Computed values

When Sc substituting for Hf (6-fold site) in Hf5IrGa2 (space group Fmmm) (1 in 20) is calculated with r2SCAN, the energy of substitution is -0.02 eV.
When hafnium on the niobium site (HfNb) (14-fold site) in Ti2Nb5Mo (space group I4/mmm) (on 1 of 20 sublattice sites) is calculated with MS0 (remark: doubtful: it includes the strain energy of another functional's geometry), the energy of substitution is 0.13 eV.
We ran HSE03+SOC on a (1 1 0)-oriented surface of CaMgLa2 (space group P4/mmm) (film thickness 5.7 Å) (remark: doubtful: it includes the strain energy of another functional's geometry) and found that its surface energy σ is 0.66 J m⁻².
We ran r2SCAN on carbon on the arsenic site (CAs) (site 2 of 2) in In7P2As2Sb3 (space group Cm) (on 1 of 6 sublattice sites) and found that its unit-cell edge length a is 7.541 Å, its b-axis length is 4.351 Å, its length of lattice vector c is 25.38 Å, its mean dopant-site bond length (CN = 4) is 2.253 Å and its ΔV_atom/V_atom is -3.002 %.
When SrMg2InSn (space group I4mm) is calculated with PBEsol, the single-crystal elastic constant C33 is 87.71 GPa, the single-crystal elastic constant C44 is 31.59 GPa, the Poisson's ratio ν_H in the Hill approximation is 0.222, the polycrystalline longitudinal sound velocity is 4.159 km/s, the transverse wave speed c_T in a polycrystalline solid is 2.485 km/s and the elastic Debye temperature θ_D is 271.9 K.
When Ca2Pd3Ag (space group R-3m) is calculated with PET-OMat-S (machine-learned potential), the Voigt–Reuss–Hill shear modulus is 34.82 GPa, the Hill Young's modulus E_H is 91.73 GPa, the single-crystal elastic constant C11 is 136.0 GPa, the single-crystal elastic constant C12 is 57.74 GPa, the single-crystal elastic constant C13 is 54.99 GPa and the single-crystal elastic constant C33 is 146.1 GPa.
We ran optB88-vdW on a neutral missing nickel atom (VNi) (5-fold site) in Ni4GeSi (space group P4mm) (24-site supercell, all Δμ = 0 relative to the elemental phases) (remark: doubtful: it includes the strain energy of another functional's geometry) and found that its ΔE_f is 0.80 eV.
When a (1 0 0)-oriented surface of Sr2MnO3F (space group P4/nmm) (film thickness 5.7 Å) is calculated with r2SCAN+rVV10 (remark: not the ground state; doubtful: it includes the strain energy of another functional's geometry), the surface energy σ is 1.14 J m⁻².